Simulation summary

PBEsol run on hexagonal LiZnAs (lithium zinc arsenide) (space group P6_3mc) finished: mass per unit volume = 4.989 g/cm^3, nearest-neighbor distance averaged over all atoms = 2.557 Å, cell length a = 4.123 Å, c-axis length = 6.659 Å, average of the 6 shortest interatomic distances from the Li site = 2.704 Å; vs lab value: LiZnAs (zincblende, F-43m): density = 4.58 g/cm³